At the HSE06-D3(BJ)//r2SCAN+rVV10 level, the etch step (*O)2(*S)SiF + HF(g) + H2O(g) → (*O)(*S)SiF2 + *OH + H2O(g) (HF breaking the Si-O back bond, with H2O as the proton's relay; S in place of one of the site's O neighbours) on α-cristobalite SiO2(101) with 4.9 single silanols per nm² (1.63 nm² cell) (remark: not checked against measurements; a better way to the gas may need less) shows a ΔE_des of the gaseous product of 0.37 eV. At the r2SCAN+rVV10 level, the etch step *Hf + *OH + HCl(g) → *Hf-Cl + H2O(g) (HCl turning OH into H2O) on hydroxylated monoclinic HfO2(-111), with 2.3 terminal OH and 2.3 bridging OH per nm² (1.31 nm² cell) (remark: not checked against measurements; a better way to the gas may need less; other bonds change too) shows a ΔE_des of the gaseous product of 3.06 eV. According to r2SCAN+rVV10, the reaction SnH2* → Sn* + H2(g) (elimination from an adsorbed fragment; the group's H leaves with one of its own H atoms) bridging neighbouring atoms of two dimers in one row (Ge and Ge) on otherwise clean Si(001)-2×1, with its top layer of Ge (2.36 nm² cell) (remark: not checked against measurements; the surface rearranged as it relaxed) has an energy of desorption of the gaseous product of 0.08 eV. At the ωB97M-V//r2SCAN+rVV10 with a CCSD(T) cluster correction level, the reaction Si2H6(g) + Cl* → SiH3* + SiH3Cl(g) (exchange with a surface group; the two bonds swap partners) at a surface Si atom on Cl-covered Si(001)-2×1 (2.36 nm² cell) (remark: not checked against measurements; includes a rearrangement after desorption) shows an energy of desorption of the gaseous product of 0.00 eV.